Within DFT-HSE06, vanadium (V, which isn't a vacancy) on Ga's site in zinc-blende GaAs (F-43m) (charge 0, spin 1, about Td symmetry, nucleus: As with 4 Ga at 2.45 to 2.46 Å, 6.18 Å from the atom with the most spin, mean of 12 alike) (remark: the isotropic part lacks core polarization; in a test radical the isotropic part was over 25% off the all-electron value) is found to have an isotropic hyperfine coupling to arsenic-75 of -1.41 MHz and a ⁷⁵As dipolar hyperfine coupling A_dip (A∥ = A_iso + 2A_dip) of -0.63 MHz.